DFT results

Task: estimate the r²SCAN result for a regular O atom near the interface of amorphous SiO2 on amorphous InGaZnO4 (model 2) (6.4 Å into the amorphous InGaZnO4 from interface 2, total charge +1, reaction: O-H → H on another O, sought towards the channel's middle) (remark: one path at one site in one model; may include a change elsewhere in the stack; the products have a lower arrangement; only H's modes are counted; not checked against measurements).
Answer: zero-point correction to the forward barrier (with hydrogen) -0.137 eV, zero-point correction to the forward barrier (with deuterium) -0.097 eV, zero-point correction to the reverse barrier (with hydrogen) -0.140 eV, zero-point correction to the reverse barrier (with deuterium) -0.099 eV, zero-point correction to the reaction energy (with hydrogen) 0.003 eV and zero-point correction to the reaction energy (with deuterium) 0.002 eV